Computed values

Within r²SCAN + transition-state theory, H interstitial defect in a low-density amorphous InGaZnO4 network (4.75 g cm⁻³) (sample #5, 168 atoms) (remark: a learned potential made the glass; the activation energy is too high, to judge by measurements) is found to have a log10 of the defect diffusion coefficient in cm²/s at 100 °C, with the Fermi level at the CBM and trapping at charge -1 of -21.6, a log10 of the defect diffusion coefficient in cm²/s at 200 °C, with the Fermi level at the CBM and trapping at charge -1 of -17.3, a log10 of the defect diffusion coefficient in cm²/s at 300 °C, with the Fermi level at the CBM and trapping at charge -1 of -14.4 and a log10 of the defect diffusion coefficient in cm²/s at 400 °C, with the Fermi level at the CBM and trapping at charge -1 of -12.5.